Computed values

As2 Cr1 Mn1 [Pmc21, no. 26] by PBEsol → a-axis lattice constant 3.249 Å, cell length b 6.080 Å, cell length c 5.576 Å, calculated density 7.742 g/cm^3, mean nearest-neighbour distance 2.355 Å, minimum interatomic distance 2.347 Å
rhombohedral elemental bismuth (0001) [R-3m, no. 166], 7.7 Å thick film by PBEsol → average DOS within approximately ±0.2 eV of the Fermi level 0.128 states/eV per atom